Formula, Case, Method, Remark, Substitutional energy [eV]
β-Y₂NCl₃, "Br_Cl center (site 2 of 3), 1/18 substitution", DFT-HSE06, doubtful: it includes the strain energy of another functional's geometry, 0.47